Computed values

| crystal | case | method | remark | log10 of the Eyring rate per bond in s⁻¹ (80 °C, 1 mol/L of etchant) |
|---|---|---|---|---|
| aqueous oxidation of the Si-Si bond of SiH(OH)-Si on an edge of a ten-atom cage cut from silicon and capped with H, as on a (100) face (a cluster model of silicon) by peracetic acid | 3 more waters included explicitly, 1 mol dm⁻³ etchant, oxidation proceeds stepwise | PBE0-D3(BJ)/SMD//B3LYP-D4 | this method missed its lab check; the change with temperature is unreliable; a lower path may exist | 0.3 |